First-principles data

| Crystal | Space group | System | Method | N(E) within ~0.2 eV of EF [states/eV per atom] | Total energy per atom referenced to zero strain [meV/atom] | Average in-plane stress (tensile positive) [GPa] |
|---|---|---|---|---|---|---|
| ZrWMo | Imma | +1% biaxial strain in the (001) plane | PW91 | 0.520 | 2.898 | 2.506 |